First-principles data

BaMg(SO4)2 (R-3, #148), for T = 300 K | r2SCAN | frequency at 50% cumulative lattice thermal conductivity for 100 nm grains 77 1/cm | frequency at 90% cumulative lattice thermal conductivity for 100 nm grains 192 1/cm